## pristine β-Si3N4(10-10), reacted acetylacetone (enol) (split into C5H7O2 (on Si) and H (on N)), θ = 0.76 nm⁻²
r²SCAN on r²SCAN+rVV10 geometries results
remark: other products may be lower
vacuum level with the adsorbate relative to that of the adsorbate-free surface: -1.55 eV

## pristine (001) facet of m-HfO2, intact adsorbed BCl3, θ = 0.95 nm⁻²
r²SCAN on r²SCAN+rVV10 geometries results
remark: the surface is metastable, as it has a lower form; at best metastable, as a reacted form is lower; a bond of the surface opens
vacuum level with the adsorbate relative to that of the adsorbate-free surface: 0.37 eV

## bare Cu2O(111), reacted SiMe3Cl (split into C3H9Si (on Cu and O) and Cl (on Cu)), coverage 0.81 per nm²
r²SCAN on r²SCAN+rVV10 geometries results
remark: another termination may be more stable; the surface is metastable, as it has a lower form; includes a rearrangement of the slab; other products may be lower
vacuum level with the adsorbate relative to that of the adsorbate-free surface: -0.51 eV

## hydroxylated β-Ga2O3(010) (5.8 terminal OH/nm², 5.8 bridging OH/nm²), adsorbed product of the step O-GaMe2* + O3 → O-GaMe(OOOMe)* (earlier: GaMe3 binds at O-H and loses Me as CH4), θ = 0.73 nm⁻²
r²SCAN on r²SCAN+rVV10 geometries results
remark: the product may have lower forms
vacuum level with the adsorbate relative to that of the adsorbate-free surface: -0.28 eV